α-cristobalite SiO2(101) with 4.9 single silanols per nm², reaction O-H* + WCl6 → O-WCl5* + HCl (first ligand exchange), 1.63 nm² cell | transition-state theory on r²SCAN+rVV10 (remark: this method missed its lab check on barriers; a lower path may exist) | log10 surface reaction rate constant (s⁻¹, from the adsorbed state, 300 °C) 4.4 | log10 surface reaction rate constant (s⁻¹, from the adsorbed state, 400 °C) 5.5